Computed values

compound & space group & case & method & remark & distance from the Mg atom to its nearest neighbour, As (charge 0) [Å] \\
\hline
ordered AlSb0.125As0.875 & #216 & magnesium in an interstitial position (Mg_i), alloy with ordered site occupancies & DD-RSH-CAM & the guest may have taken a host atom's site & 2.47 \\